First-principles data

Compound  Case  Theory  Remark  Result
amorphous SiO2 with 4.1×10¹⁴ OH/cm²  reaction Mo(CO)6 → Mo(CO)5* + CO at a full inhibitor layer of benzotriazole (bound by benzotriazole + OH* → C6H4N3* + H2O; 2.1 per nm²), 1.45 nm² surface unit cell, gas-phase pressure of 10 Pa  transition-state theory on r2SCAN+rVV10  not checked against measurements; one patch of a glass that a learned potential made; the slab has a lower form; with estimated vibrations  Arrhenius parameter Ea for the rate constant from the adsorbed state at 250 °C 1.33 eV; log10(A / s⁻¹) for the reaction from the adsorbed state at 250 °C 12.2; log10 k_fwd (k_fwd in s⁻¹, adsorbed reactant) at 250 °C -0.7; log10 of the reverse rate constant in s⁻¹ at 250 °C 7.9; Arrhenius activation energy for desorption of the gaseous product at 250 °C 0.13 eV; log10(ν_des / s⁻¹) of the gaseous product at 250 °C 13.5
amorphous HfO2 with 6.7×10¹⁴ OH/cm²  reaction O-H* + HfCp(NMe2)3 → O-Hf(C5H5)(NMe2)2* + HNMe2 (HfCp(NMe2)3 = (cyclopentadienyl)tris(dimethylamido)hafnium) at a full inhibitor layer of bis(dimethylamino)dimethylsilane (bound by SiMe2(NMe2)2 + H* → SiC4H12N* + C2H7N; 1.7 per nm²), less one molecule per cell,, 1.19 nm² surface unit cell, gas-phase pressure of 10 Pa  transition-state theory on optB88-vdW//r2SCAN+rVV10  not checked against measurements; from a constrained structure, not a true saddle; one patch of a glass that a learned potential made; with estimated vibrations  Arrhenius parameter Ea for the rate constant from the adsorbed state at 250 °C 0.51 eV; log10 k_fwd (k_fwd in s⁻¹, adsorbed reactant) at 250 °C 3.2; log10 of the reverse rate constant in s⁻¹ at 250 °C 10.2; decadic logarithm of the reaction probability per incident molecule at 250 °C -0.6
clean TiN(100) surface  reaction MoCl5 → MoCl4* + Cl* at a full inhibitor layer of bis(dimethylamino)dimethylsilane (bound by SiMe2(NMe2)2 → SiC4H12N* + C2H6N*; 1.1 per nm²), less one molecule per cell,, 1.78 nm² surface unit cell, gas-phase pressure of 10 Pa  transition-state theory on rev-vdW-DF2//r2SCAN+rVV10  not checked against measurements; with estimated vibrations  Arrhenius parameter Ea for the rate constant from the adsorbed state at 400 °C 0.84 eV; log10 k_fwd (k_fwd in s⁻¹, adsorbed reactant) at 400 °C 6.9; log10 of the reverse rate constant in s⁻¹ at 400 °C 4.5; log10 of the site-normalised forward rate (s⁻¹) at 400 °C, reverse step neglected 4.1
bare (110) face of molybdenum  reaction Hthd → thd* + H* (by O-H scission; Hthd = 2,2,6,6-tetramethyl-3,5-heptanedione (enol)), 1.54 nm² surface unit cell, gas-phase pressure of 10 Pa  transition-state theory on optB88-vdW//r2SCAN+rVV10  r2SCAN+rVV10 missed its lab check on sticking probabilities  Arrhenius parameter Ea for the rate constant from the adsorbed state at 250 °C 0.45 eV; log10 k_fwd (k_fwd in s⁻¹, adsorbed reactant) at 250 °C 8.8; log10 of the reverse rate constant in s⁻¹ at 250 °C -4.9; decadic logarithm of the reaction probability per incident molecule at 250 °C 0.0
bare (110) face of tungsten  reaction Hf(NMe2)4 → C8H23HfN4* + H* (by C-H scission; Hf(NMe2)4 = tetrakis(dimethylamido)hafnium) at a full inhibitor layer of 3-hexyne (bound by hexyne → C6H9* + ½ H2; 3.4 per nm²), 1.48 nm² surface unit cell, gas-phase pressure of 10 Pa  transition-state theory on optB88-vdW//r2SCAN+rVV10  not checked against measurements; an unconfirmed saddle; with estimated vibrations  Arrhenius parameter Ea for the rate constant from the adsorbed state at 250 °C 1.61 eV; log10 k_fwd (k_fwd in s⁻¹, adsorbed reactant) at 250 °C -7.0; decadic logarithm of the reaction probability per incident molecule at 250 °C -18.3
a-Si3N4 surface bearing 4.3 NH2 groups and 4.3 NH groups per nm²  reaction Ru(dmbd)(CO)3 → Ru(dmbd)(CO)2* + CO (Ru(dmbd)(CO)3 = tricarbonyl(2,3-dimethylbutadiene)ruthenium) at a full inhibitor layer of butanal (bound by butanal → C4H8O*; 0.9 per nm²), 1.16 nm² surface unit cell, gas-phase pressure of 10 Pa  transition-state theory on rev-vdW-DF2//r2SCAN+rVV10  not checked against measurements; from a constrained structure, not a true saddle; its edge-sharing tetrahedra may be unusually reactive; one patch of a glass that a learned potential made; the constraint may raise the top; the slab has a lower form; the true top may be higher; with estimated vibrations  Arrhenius parameter Ea for the rate constant from the adsorbed state at 250 °C 1.97 eV; log10 k_fwd (k_fwd in s⁻¹, adsorbed reactant) at 250 °C -4.8; decadic logarithm of the reaction probability per incident molecule at 250 °C -17.8
bare (0001) face of ruthenium  reaction C4H7O* + H2O → butanal + OH* at a full inhibitor layer of butanal (bound by butanal → C4H7O* + ½ H2; 3.8 per nm²), 1.57 nm² surface unit cell, gas-phase pressure of 10 Pa  transition-state theory on optB88-vdW//r2SCAN+rVV10  r2SCAN+rVV10 missed its lab check on layers' densities and losses; includes a rearrangement of the surface  Arrhenius parameter Ea for the rate constant from the adsorbed state at 250 °C 0.43 eV; log10 k_fwd (k_fwd in s⁻¹, adsorbed reactant) at 250 °C 8.5
bare (111) face of copper  reaction SiMe3(NHSiMe3) → C6H18NSi2* + H* (by C-H scission; SiMe3(NHSiMe3) = hexamethyldisilazane), 0.88 nm² surface unit cell, gas-phase pressure of 10 Pa  transition-state theory on optB88-vdW//r2SCAN+rVV10  r2SCAN+rVV10 missed its lab check on sticking probabilities; crowded by its periodic images  Arrhenius parameter Ea for the rate constant from the adsorbed state at 250 °C 1.34 eV; log10 k_fwd (k_fwd in s⁻¹, adsorbed reactant) at 250 °C -1.4; log10 of the reverse rate constant in s⁻¹ at 250 °C 6.8; decadic logarithm of the reaction probability per incident molecule at 250 °C -9.9
hydroxylated monoclinic ZrO2(-111), with 4.5 bridging OH per nm², carrying the product of MoCl5 → MoCl4* + Cl*  reaction MoCl4* + H2 → MoHCl3* + HCl, 1.33 nm² surface unit cell, gas-phase pressure of 10 Pa  transition-state theory on optB88-vdW//r2SCAN+rVV10  not checked against measurements; an unconfirmed saddle; the precursor's own reaction is doubtful; the reference surface relaxed to a lower form; with estimated vibrations  Arrhenius parameter Ea for the rate constant from the adsorbed state at 250 °C 1.40 eV; log10 k_fwd (k_fwd in s⁻¹, adsorbed reactant) at 250 °C -1.1; decadic logarithm of the reaction probability per incident molecule at 250 °C -15.4
amorphous TiO2 with 4.1×10¹⁴ OH/cm²  reaction O-H* + Ru(tmm)(CO)3 → O-Ru(CO)3(tmm·H)* (Ru(tmm)(CO)3 = tricarbonyl(trimethylenemethane)ruthenium) at a full inhibitor layer of aniline (bound by aniline + OH* → C6H6N* + H2O; 2.7 per nm²), less one molecule per cell,, 1.46 nm² surface unit cell, gas-phase pressure of 10 Pa  transition-state theory on HSE06-D3(BJ)//r2SCAN+rVV10  not checked against measurements; an unconfirmed saddle; one patch of a glass that a learned potential made; with estimated vibrations  Arrhenius parameter Ea for the rate constant from the adsorbed state at 250 °C 0.95 eV; log10 k_fwd (k_fwd in s⁻¹, adsorbed reactant) at 250 °C 3.7; log10 of the reverse rate constant in s⁻¹ at 250 °C 3.2; log10 of the site-normalised forward rate (s⁻¹) at 250 °C, reverse step neglected -2.7
amorphous Al2O3 with 7.2×10¹⁴ OH/cm²  reaction O-H* + MoOCl4 → O-MoOCl3* + HCl at a full inhibitor layer of acetylacetone (enol) (bound by Hacac + OH* → C5H7O2* + H2O; 3.6 per nm²), 1.11 nm² surface unit cell, gas-phase pressure of 10 Pa  transition-state theory on optB88-vdW//r2SCAN+rVV10  not checked against measurements; from a constrained structure, not a true saddle; one patch of a glass that a learned potential made; the adsorbed precursor is ionized, so this holds only at about one per cell; the slab has a lower form; with estimated vibrations  Arrhenius parameter Ea for the rate constant from the adsorbed state at 400 °C 1.97 eV; log10 k_fwd (k_fwd in s⁻¹, adsorbed reactant) at 400 °C -2.5
bare C54-TiSi2(001)  reaction [C2H5O]* + MoO2Cl2 → Cl* + [C2H5O]MoO2Cl at a full inhibitor layer of ethanol (bound by EtOH → C2H5O* + H*; 5.1 per nm²), 1.57 nm² cell, gas at 10 Pa  transition-state theory on rev-vdW-DF2//r2SCAN+rVV10  not checked against measurements; from a constrained structure, not a true saddle; the slab has a lower form; the top may be a constrained point on the way into the layer; with estimated vibrations  Arrhenius parameter Ea for the rate constant from the adsorbed state at 400 °C 0.63 eV; log10 k_fwd (k_fwd in s⁻¹, adsorbed reactant) at 400 °C 7.0; decadic logarithm of the reaction probability per incident molecule at 400 °C -6.5
Si(100)-(2×1), with one H on each dimer atom, carrying the product of Mo(CO)6 → Mo(CO)5* + CO  reaction Mo(CO)5* + H2 → Mo(CO)4(H2)* + CO, 1.18 nm² cell, gas at 10 Pa  transition-state theory on r2SCAN+rVV10  not checked against measurements; a lower path may exist; the ligand could probably leave far faster unaided  Arrhenius parameter Ea for the rate constant from the adsorbed state at 250 °C 1.53 eV; log10(A / s⁻¹) for the reaction from the adsorbed state at 250 °C 12.2; log10 k_fwd (k_fwd in s⁻¹, adsorbed reactant) at 250 °C -2.6; log10 of the reverse rate constant in s⁻¹ at 250 °C 8.1; decadic logarithm of the reaction probability per incident molecule at 250 °C -14.9
Cu2O(100) with 5.6 bridging OH per nm² (a model of copper's native oxide)  reaction O-H* + HfCl4 → O-HfCl3* + HCl at a full inhibitor layer of aniline (bound by aniline + OH* → C6H6N* + H2O; 4.2 per nm²), less one molecule per cell,, 1.43 nm² cell, gas at 10 Pa  transition-state theory on HSE06-D3(BJ)//r2SCAN+rVV10  not checked against measurements; with estimated vibrations  Arrhenius parameter Ea for the rate constant from the adsorbed state at 250 °C 0.82 eV; log10 k_fwd (k_fwd in s⁻¹, adsorbed reactant) at 250 °C 5.3; log10 of the reverse rate constant in s⁻¹ at 250 °C 11.7; decadic logarithm of the reaction probability per incident molecule at 250 °C 0.0
bare Pt(111)  reaction MoCl5 → MoCl4* + Cl* at a full inhibitor layer of bis(dimethylamino)dimethylsilane (bound by SiMe2(NMe2)2 → SiC6H17N2* + ½ H2; 1.2 per nm²), less one molecule per cell,, 1.67 nm² cell, gas at 10 Pa  transition-state theory on optB88-vdW//r2SCAN+rVV10  not checked against measurements; its electronic state is in doubt; with estimated vibrations  Arrhenius parameter Ea for the rate constant from the adsorbed state at 400 °C 0.25 eV; log10 k_fwd (k_fwd in s⁻¹, adsorbed reactant) at 400 °C 11.3; log10 of the site-normalised forward rate (s⁻¹) at 400 °C, reverse step neglected 4.1
disordered RuO2 layer on Ru(0001), with 3.8 OH per nm² (a model of ruthenium's native oxide)  reaction Ru(tmm)(CO)3 → Ru(tmm)(CO)2* + CO (Ru(tmm)(CO)3 = tricarbonyl(trimethylenemethane)ruthenium) at a full inhibitor layer of aniline (bound by aniline + OH* → C6H6N* + H2O; 3.8 per nm²), less one molecule per cell,, 1.57 nm² cell, gas at 10 Pa  transition-state theory on rev-vdW-DF2//r2SCAN+rVV10  not checked against measurements; from a constrained structure, not a true saddle; its electronic state is in doubt; one patch of a glass that a learned potential made; the true top may be higher; with estimated vibrations  Arrhenius parameter Ea for the rate constant from the adsorbed state at 250 °C 1.70 eV; log10 k_fwd (k_fwd in s⁻¹, adsorbed reactant) at 250 °C -3.9; decadic logarithm of the reaction probability per incident molecule at 250 °C -15.0
amorphous MoO3 with 4.1 OH/nm² (model of the native oxide on Mo)  reaction O-H* + Hf(NMe2)4 → O-Hf(NMe2)3* + HNMe2 (Hf(NMe2)4 = tetrakis(dimethylamido)hafnium) at a full inhibitor layer of (dimethylamino)trimethylsilane (bound by SiMe3(NMe2) + H* → SiC3H9* + C2H7N; 2.7 per nm²), 1.46 nm² surface unit cell, gas-phase pressure of 10 Pa  transition-state theory on rev-vdW-DF2//r2SCAN+rVV10  not checked against measurements; a surface atom is drawn up, over an unknown barrier; from a constrained structure, not a true saddle; its electronic state is in doubt; may be too low, as electrons probably enter the slab's coarsely sampled conduction band; one patch of a glass that a learned potential made; the top may be a constrained point on the way into the layer; with estimated vibrations  Arrhenius parameter Ea for the rate constant from the adsorbed state at 250 °C 0.88 eV; log10 k_fwd (k_fwd in s⁻¹, adsorbed reactant) at 250 °C 3.3; log10 of the reverse rate constant in s⁻¹ at 250 °C -0.4; decadic logarithm of the reaction probability per incident molecule at 250 °C -10.3
amorphous WO3 with 4.1 OH per nm² (a model of tungsten's native oxide)  reaction [C4H12NSi]H* + MoCl5 → [C4H12NSi]MoCl4* + HCl at a full inhibitor layer of bis(dimethylamino)dimethylsilane (bound by SiMe2(NMe2)2 + 2 H* → SiC4H13N* + C2H7N; 2.0 per nm²), 1.46 nm² cell, gas at 10 Pa  transition-state theory on HSE06-D3(BJ)//r2SCAN+rVV10  not checked against measurements; one patch of a glass that a learned potential made; other bonds change too; the reference layer relaxed to a lower form; with estimated vibrations  Arrhenius parameter Ea for the rate constant from the adsorbed state at 400 °C 0.25 eV; log10 k_fwd (k_fwd in s⁻¹, adsorbed reactant) at 400 °C 10.8; decadic logarithm of the reaction probability per incident molecule at 400 °C -0.8
amorphous Ta2O5 with 4.7×10¹⁴ OH/cm²  reaction C3H9OSi* + H2 → C3H10OSi + H* at a full inhibitor layer of (dimethylamino)trimethylsilane (bound by SiMe3(NMe2) + H* → SiC3H9* + C2H7N; 3.9 per nm²), 1.27 nm² surface unit cell, gas-phase pressure of 10 Pa  transition-state theory on optB88-vdW//r2SCAN+rVV10  r2SCAN+rVV10 missed its lab check on layers' densities and losses; one patch of a glass that a learned potential made; the slab has a lower form  Arrhenius parameter Ea for the rate constant from the adsorbed state at 250 °C 1.71 eV; log10 k_fwd (k_fwd in s⁻¹, adsorbed reactant) at 250 °C -6.9; decadic logarithm of the reaction probability per incident molecule at 250 °C -19.3